RPA, on RPBE's structures predicts that the (010) surface plane of Ti3CrCo2 [Cmmm] (sites: 1) has an OH adsorption energy (RPA) of -1.99 eV.
RPA, on RPBE's structures gives the (010) surface plane of VNiAl [Cmcm] (sites: 1) an OH adsorption energy (RPA) of -0.67 eV.
RPA, on RPBE's structures predicts that the (100) surface plane of RhBi2 [P-1] has an OH adsorption energy (RPA) of 0.92 eV.
RPA, on RPBE's structures predicts that the (110) surface plane of B2 NiGa has an OH adsorption energy (RPA) of 0.14 eV.
RPA, on RPBE's structures predicts that the (11-20) surface plane of NbNiOs [P63/mmc] has an OH adsorption energy (RPA) of -1.60 eV.
RPA, on RPBE's structures gives the (112) surface of Pd5SnP [P4/mmm] an OH adsorption energy (RPA) of 0.33 eV.
RPA, on RPBE's structures predicts that the (110) surface plane of zinc-blende gallium antimonide [F-43m] has an OH adsorption energy (RPA) of 0.30 eV.
RPA, on RPBE's structures gives the (111) surface plane of zirconium [Fm-3m] (sites: 1) an OH adsorption energy (RPA) of -2.56 eV.